* As₂GeMg (space group I-42d, no. 122): HSE06+D3 volume per atom 23.7 Å^3/atom
* KO₈V₃ (space group P2₁/m, no. 11), Va(K): r2SCAN, against HSE06's band edges donor level below the CBM 2.45 eV, E_A − E_V 1.00 eV, energy separation between the deepest defect level and the nearest band edge 1.00 eV